At the PET-MAD-S 1.6+D3(BJ) (machine-learned potential) level, K₂RbSc₃Se₆ (Cm) shows a V/N of 26.3 Å³/atom.
According to PBEsol+D3, SrSnS₃ (R3̄c) has a V/N of 23.8 Å³/atom.
According to r2SCAN, Ga₃AlN₄ (P3m1) has a V/N of 11.2 Å³/atom.
At the r2SCAN+rVV10+SOC level, Ti₆HfNb₂In₃ (Cmmm) ((001) plane strained biaxially by -1.2%) shows a V/N of 18.3 Å³/atom.